Relaxed structures from a DFT study of the etch step (*Ge)(*GeH)2GeCl + HCl(g) → (*GeH)2GeCl2 + *GeH (HCl breaking the Ge-Ge back bond) on Ge(110), with one H on each top Ge atom

They can include metastable forms, forms that only their symmetry keeps from distorting, and reference structures, such as a clean host or a free molecule. Many lattices were held, and may come from another functional. Learned potentials proposed many of the starting structures, and made any amorphous part.

A slab (2 Cl, 60 Ge and 24 H atoms), relaxed in r2SCAN+rVV10 with the first 24 atoms held:
86
Lattice="11.9997 0 0 0 11.3135 0 0 0 27.5" pbc="T T F"
H 2 0.518 6
H 6 0.518 6
H 10 0.518 6
H 0 3.724 6
H 4 3.724 6
H 8 3.724 6
H 2 6.175 6
H 6 6.175 6
H 10 6.175 6
H 0 9.381 6
H 4 9.381 6
H 8 9.381 6
Ge 2 1.414 7.253
Ge 6 1.414 7.253
Ge 10 1.414 7.253
Ge 0 2.828 7.253
Ge 4 2.828 7.253
Ge 8 2.828 7.253
Ge 2 7.071 7.253
Ge 6 7.071 7.253
Ge 10 7.071 7.253
Ge 0 8.485 7.253
Ge 4 8.485 7.253
Ge 8 8.485 7.253
Ge 2 -0.001 9.237
Ge 10 -0.001 9.238
Ge 0 4.242 9.238
Ge 4.001 4.243 9.237
Ge 7.998 4.243 9.237
Ge 2 5.655 9.239
Ge 6 5.657 9.239
Ge 10 5.655 9.239
Ge 0 9.899 9.237
Ge 3.998 9.899 9.237
Ge 8.002 9.899 9.237
Ge 6 11.31 9.236
Ge 2 1.406 11.237
Ge 6 1.407 11.236
Ge 9.999 1.406 11.237
Ge 0 2.823 11.231
Ge 4 2.827 11.233
Ge 8 2.827 11.233
Ge 1.998 7.066 11.236
Ge 6 7.068 11.235
Ge 10.002 7.066 11.235
Ge 0 8.486 11.233
Ge 3.999 8.484 11.232
Ge 8.001 8.484 11.232
Ge 0 4.226 13.233
Ge 4.001 4.253 13.222
Ge 8 4.253 13.221
Ge 1.991 5.652 13.232
Ge 6 5.674 13.244
Ge 10.01 5.652 13.231
Ge 0 9.889 13.239
Ge 3.99 9.875 13.246
Ge 8.009 9.874 13.247
Ge 2.001 11.305 13.236
Ge 6 11.275 13.221
Ge 9.998 11.305 13.236
Ge 6.001 1.487 15.128
Ge 1.998 1.412 15.221
Ge 10.003 1.412 15.221
Ge 0.001 2.803 15.218
Ge 3.974 2.831 15.208
Ge 8.028 2.832 15.207
Ge 1.995 7.066 15.216
Ge 5.999 7.081 15.242
Ge 10.004 7.064 15.216
Ge -0.001 8.457 15.216
Ge 3.989 8.454 15.231
Ge 8.011 8.452 15.231
H 2.015 0.516 16.482
H 9.987 0.515 16.481
H 0 3.705 16.476
H 4.019 3.715 16.476
H 7.982 3.717 16.475
H 5.998 6.141 16.467
H 1.988 6.153 16.467
H 10.012 6.151 16.466
H -0.001 9.363 16.471
H 3.937 9.375 16.469
H 8.064 9.372 16.47
Cl 6.003 0.301 17.015
H 6.012 9.462 18.043
Cl 6.013 8.434 18.819

A slab (2 Cl, 60 Ge and 24 H atoms), relaxed in r2SCAN+rVV10 with the first 24 atoms held:
86
Lattice="11.9997 0 0 0 11.3135 0 0 0 27.5" pbc="T T F"
H 2 0.518 6
H 6 0.518 6
H 10 0.518 6
H 0 3.724 6
H 4 3.724 6
H 8 3.724 6
H 2 6.175 6
H 6 6.175 6
H 10 6.175 6
H 0 9.381 6
H 4 9.381 6
H 8 9.381 6
Ge 2 1.414 7.253
Ge 6 1.414 7.253
Ge 10 1.414 7.253
Ge 0 2.828 7.253
Ge 4 2.828 7.253
Ge 8 2.828 7.253
Ge 2 7.071 7.253
Ge 6 7.071 7.253
Ge 10 7.071 7.253
Ge 0 8.485 7.253
Ge 4 8.485 7.253
Ge 8 8.485 7.253
Ge 2.001 0 9.238
Ge 3.997 4.246 9.235
Ge 7.996 4.243 9.236
Ge 11.997 4.244 9.236
Ge 1.996 5.659 9.238
Ge 5.997 5.657 9.239
Ge 9.996 5.657 9.239
Ge 0.001 9.902 9.236
Ge 3.998 9.898 9.24
Ge 8.001 9.9 9.237
Ge 5.999 11.308 9.234
Ge 10 11.312 9.235
Ge 2.001 1.406 11.238
Ge 5.999 1.406 11.231
Ge 10 1.405 11.234
Ge 0 2.822 11.228
Ge 3.999 2.827 11.228
Ge 7.999 2.823 11.229
Ge 1.998 7.072 11.233
Ge 6.001 7.07 11.237
Ge 10.002 7.07 11.234
Ge 0 8.491 11.233
Ge 4.001 8.487 11.24
Ge 8.001 8.488 11.236
Ge 10.002 0.001 13.236
Ge 0 4.229 13.225
Ge 8.002 4.247 13.219
Ge 4 4.253 13.215
Ge 1.991 5.654 13.223
Ge 6.003 5.667 13.241
Ge 10.008 5.653 13.227
Ge -0.001 9.891 13.243
Ge 2 11.309 13.24
Ge 6.001 11.284 13.221
Ge 3.991 9.882 13.257
Ge 8.011 9.884 13.25
Ge 6.006 1.498 15.124
Ge 1.998 1.42 15.222
Ge 10.015 1.418 15.222
Ge 0.005 2.818 15.215
Ge 3.976 2.836 15.204
Ge 8.038 2.835 15.214
Ge 1.994 7.062 15.209
Ge 6.004 7.083 15.231
Ge 10.003 7.064 15.211
Ge 3.988 8.45 15.236
Ge -0.001 8.455 15.218
Ge 8.012 8.457 15.231
H 2.011 0.524 16.483
H 10.006 0.514 16.475
H 0.005 3.728 16.468
H 4.022 3.725 16.469
H 7.988 3.726 16.478
H 1.986 6.143 16.456
H 10.011 6.149 16.461
H 6.008 6.16 16.474
H 3.948 9.343 16.495
H -0.001 9.358 16.476
H 8.053 9.351 16.487
Cl 5.952 0.241 16.966
H 7.864 11.227 18.279
Cl 8.832 10.89 19.064

A slab (2 Cl, 60 Ge and 24 H atoms), relaxed in r2SCAN+rVV10 with the first 24 atoms held:
86
Lattice="11.9997 0 0 0 11.3135 0 0 0 27.5" pbc="T T F"
H 2 0.518 6
H 6 0.518 6
H 10 0.518 6
H 0 3.724 6
H 4 3.724 6
H 8 3.724 6
H 2 6.175 6
H 6 6.175 6
H 10 6.175 6
H 0 9.381 6
H 4 9.381 6
H 8 9.381 6
Ge 2 1.414 7.253
Ge 6 1.414 7.253
Ge 10 1.414 7.253
Ge 0 2.828 7.253
Ge 4 2.828 7.253
Ge 8 2.828 7.253
Ge 2 7.071 7.253
Ge 6 7.071 7.253
Ge 10 7.071 7.253
Ge 0 8.485 7.253
Ge 4 8.485 7.253
Ge 8 8.485 7.253
Ge 2.001 0 9.238
Ge 3.999 4.245 9.235
Ge 7.998 4.245 9.235
Ge 11.997 4.244 9.235
Ge 1.998 5.658 9.237
Ge 5.999 5.658 9.24
Ge 9.999 5.659 9.239
Ge 0 9.903 9.235
Ge 3.999 9.899 9.239
Ge 8.002 9.898 9.239
Ge 6.002 11.308 9.233
Ge 9.999 11.312 9.236
Ge 2.002 1.407 11.237
Ge 6.002 1.408 11.229
Ge 10.001 1.407 11.231
Ge 0.001 2.823 11.226
Ge 4.002 2.826 11.226
Ge 8.002 2.827 11.228
Ge 1.997 7.073 11.231
Ge 6.001 7.071 11.238
Ge 10.003 7.07 11.235
Ge -0.001 8.492 11.233
Ge 4 8.488 11.239
Ge 8.003 8.489 11.239
Ge 10.002 0.003 13.235
Ge 0.003 4.23 13.224
Ge 4.001 4.253 13.213
Ge 8.004 4.25 13.218
Ge 1.992 5.655 13.223
Ge 6.002 5.667 13.24
Ge 10.011 5.655 13.23
Ge 11.998 9.891 13.243
Ge 2 11.309 13.239
Ge 6 11.285 13.218
Ge 3.992 9.882 13.255
Ge 8.011 9.887 13.251
Ge 6.006 1.501 15.12
Ge 1.999 1.419 15.222
Ge 10.015 1.421 15.219
Ge 0.007 2.818 15.215
Ge 3.975 2.838 15.203
Ge 8.038 2.836 15.211
Ge 1.993 7.059 15.211
Ge 6.001 7.084 15.23
Ge 10.002 7.064 15.217
Ge 3.986 8.449 15.235
Ge 8.01 8.456 15.229
Ge 11.998 8.454 15.218
H 2.012 0.523 16.484
H 10.006 0.517 16.472
H 0.007 3.726 16.468
H 4.019 3.725 16.47
H 7.989 3.727 16.476
H 1.984 6.142 16.459
H 10.01 6.149 16.466
H 6.004 6.161 16.474
H 3.944 9.344 16.493
H 8.05 9.349 16.486
H 0 9.357 16.475
Cl 5.95 0.238 16.959
H 7.845 11.195 18.25
Cl 8.819 10.845 19.023

A slab (2 Cl, 60 Ge and 24 H atoms), relaxed in r2SCAN+rVV10 with the first 24 atoms held:
86
Lattice="11.9997 0 0 0 11.3135 0 0 0 27.5" pbc="T T F"
H 2 0.518 6
H 6 0.518 6
H 10 0.518 6
H 0 3.724 6
H 4 3.724 6
H 8 3.724 6
H 2 6.175 6
H 6 6.175 6
H 10 6.175 6
H 0 9.381 6
H 4 9.381 6
H 8 9.381 6
Ge 2 1.414 7.253
Ge 6 1.414 7.253
Ge 10 1.414 7.253
Ge 0 2.828 7.253
Ge 4 2.828 7.253
Ge 8 2.828 7.253
Ge 2 7.071 7.253
Ge 6 7.071 7.253
Ge 10 7.071 7.253
Ge 0 8.485 7.253
Ge 4 8.485 7.253
Ge 8 8.485 7.253
Ge 2.001 0 9.24
Ge 10 0.001 9.24
Ge 3.996 4.244 9.242
Ge 7.999 4.242 9.243
Ge 11.997 4.244 9.238
Ge 1.997 5.659 9.239
Ge 5.998 5.654 9.238
Ge 9.998 5.658 9.239
Ge -0.001 9.9 9.237
Ge 3.996 9.893 9.241
Ge 8.004 9.896 9.238
Ge 6 11.3 9.216
Ge 2.003 1.411 11.239
Ge 6.001 1.405 11.191
Ge 10 1.411 11.239
Ge 0.002 2.828 11.238
Ge 4.005 2.824 11.238
Ge 7.997 2.822 11.239
Ge 1.993 7.066 11.241
Ge 5.999 7.066 11.234
Ge 10.002 7.065 11.24
Ge 3.997 8.48 11.242
Ge 7.999 8.483 11.238
Ge 11.997 8.492 11.238
Ge 5.999 11.275 13.142
Ge 4.015 4.24 13.237
Ge 7.988 4.24 13.237
Ge 1.998 5.647 13.24
Ge 10.003 5.648 13.239
Ge 6.001 5.673 13.247
Ge 3.999 9.882 13.248
Ge 7.999 9.882 13.247
Ge 11.998 9.909 13.239
Ge 2.014 11.309 13.235
Ge 9.984 11.31 13.236
Ge 0 4.222 13.25
H 6 0.94 14.335
Ge 2.017 1.388 15.235
Ge 9.982 1.39 15.238
Ge 0.001 2.773 15.224
Ge 1.999 7.084 15.214
Ge 6.003 7.084 15.239
Ge 10.01 7.084 15.214
Ge 0.004 8.476 15.207
Ge 4 8.466 15.236
Ge 8.007 8.464 15.235
Ge 3.837 3.009 15.348
Ge 8.165 3.014 15.351
Ge 6.001 2.402 16.364
H 3.36 4.081 16.361
H 8.643 4.088 16.363
H 2.023 0.485 16.491
H 9.975 0.486 16.493
H 0.002 3.676 16.482
H 1.973 6.197 16.481
H 6.002 6.154 16.477
H 10.036 6.197 16.481
H 0.004 9.376 16.467
H 3.973 9.37 16.489
H 8.032 9.369 16.487
Cl 6.013 0.331 17.072
Cl 5.992 3.534 18.235
